First-principles data

Formula  Symmetry  Case  Theory  Remark  Minimum principal value of the onsite force-constant tensor Φii of the fluorine atom [eV/Å²]  Intermediate principal on-site spring constant k_mid of fluorine [eV/Å²]  F self-force constant along the stiffest principal axis [eV/Å²]
carbon  Fd-3m  F_{i}, charge state -1  HSE06  from a small supercell, whose images affect the defect strongly; rough, as an atom is too loosely held to be harmonic  4.8  5.1  96.9